PET-OMat-S (machine-learned potential) gives WSc3N4 [P2/c, No. 13] an enthalpy of formation of -1.57 eV per atom.
DFT-HSE06 predicts that SnHfPb2O6 [P4/mmm, No. 123] (remark: doubtful: it includes the strain energy of another functional's geometry) has an enthalpy of formation of -2.01 eV per atom.
vdW-DF2 predicts that Ta2Pt2GeSi [Pmc21] has an enthalpy of formation of -0.29 eV per atom.
PET-OMAD-S (machine-learned potential) gives BiCu4Au5 [P3m1, No. 156] an enthalpy of formation of 0.06 eV per atom.
MACE-MPA-0 (machine-learned potential) gives Nb2CoAl3 [Cmmm] an enthalpy of formation of -0.26 eV per atom.
WC predicts that W5Ta4Cu [P4/mmm, No. 123] (remark: doubtful: it includes the strain energy of another functional's geometry) has an enthalpy of formation of 0.04 eV per atom.
DFT-PBEsol predicts that ReLi2Se3 [R-3c, No. 167] has an enthalpy of formation of -0.57 eV per atom.
PBEsol+D3 gives C2H4N2Te2 [P2_1/c, No. 14] (remark: doubtful: it includes the strain energy of another functional's geometry) an enthalpy of formation of 0.23 eV per atom.
DFT-PBEsol predicts that AgAu2Y3Cd2Mg [Ama2, No. 40] has an enthalpy of formation of -0.61 eV per atom.
MACE-MPA-0+D3(BJ) (machine-learned potential) gives ordered Al0.25Ga0.75Te0.25Se0.25S0.5 [P1, No. 1] (P1 order with 0% unlike pairs) an enthalpy of formation of -0.59 eV per atom.
SCAN predicts that ordered Cd0.5Zn0.5Se [P3m1, No. 156] (remark: doubtful: it includes the strain energy of another functional's geometry) has an enthalpy of formation of -0.71 eV per atom.
DFT-PBEsol gives GaSn8N4 [I4/m, No. 87] an enthalpy of formation of 0.18 eV per atom.